{"formula": "Si segregated at the Σ5 (210)[001] symmetric tilt grain boundary in fcc Rh", "case": "most open Rh substitutional site, solute coverage 1/0.81 nm⁻²", "xc": "r2SCAN", "remark": "this method missed its lab check", "impurity segregation energy with respect to the substitutional position in bulk Rh (negative = attractive) [eV]": 0.46}